DFT (PBEsol) run on ScInN2, (110) film, about 9 Å thick ({100} on the underlying cubic axes), with Al for the outermost Sc finished: calculated smallest valence-to-conduction band gap at the same k-point = 0.853 eV
DFT (r2SCAN) run on ordered HgS0.5Se0.5 [P3m1, #156], Sb substituting for S (site 1 of 2), 1 in 8 finished: a-axis length = 4.293 Å, c-axis lattice parameter = 14.17 Å, mean distance between the dopant and its 4 nearest neighbours = 2.701 Å, per-atom volume change ΔV/V_0 = 1.732 %